First-principles data

r²SCAN+rVV10 predicts that a free-standing (101) film of 6 cation layers cut from tetragonal (P42/nmc) HfO2 (indexed on a 3.6 × 3.6 × 5.2 Å cell, bare, doped with 2 Dy for Hf and 1 O vacancy per 45 Å² cell, dopants in the second cation layer) (remark: this method missed its lab check; the doped film is only metastable; the doped film is only metastable with the dopants in the middle) has a segregation energy from the film's middle (negative if favorable) of -0.493 eV per Dy. r²SCAN+rVV10 predicts that a C atom (in C5MoO5; bonded to O and Mo, and to 3 W of the surface; one of 2 alike) of reacted Mo(CO)6 (split into C5MoO5 (on W) and CO (on W)) on adsorbate-free W(110) (at a coverage of 0.88/nm²) (remark: other products may be lower) has a bonded C–O distance of 1.32 Å, a bonded C–Mo distance of 2.19 Å, a shortest adsorbate–surface C–W distance of 2.19 Å, a d_max(C–W) to the surface of 2.25 Å and a height above the topmost non-hydrogen atom of the adsorbate-free surface of 1.5 Å. r²SCAN on r²SCAN+rVV10 geometries predicts that a Cl atom (bonded to Ga) of intact adsorbed GaCl on bare Cu(111) (coverage 1.14 per nm²) has a net Bader charge of the chlorine atom in the ground state of -0.55 e, a Bader charge of Cl with the core hole (hole charge included) of 0.04 e and an adsorbate's uptake of Bader electrons in response to core ionisation (overstates the charge transfer) of 0.76. DLPNO-CCSD(T)/CBS//B3LYP-D4 plus ωB97M-V/SMD solvation predicts that silicon–hydrogen bond cleavage by the H2F3⁻ ion in water for silicon modeled as a SiH(SiH3)2-H cluster (extra explicit waters: 3, etchant: 1 M, mechanism: associative) (remark: this method missed its lab check; the change with temperature is unreliable) has a log10(k_Eyring/s⁻¹) per bond at 80 °C with 1 mol/L etchant of -2.6.